Calculated properties

polar o-ZrO2 with 6.25% of the cations replaced by Lu and 1.56% of the O sites left vacant as compensation, (111) film, 0% epitaxial strain, one Zr30Lu2O63 SQS supercell by r²SCAN+rVV10 → mean Born effective charge of Lu 3.87 e, mean Born effective charge of Zr 5.34 e, mean Born effective charge of O -2.67 e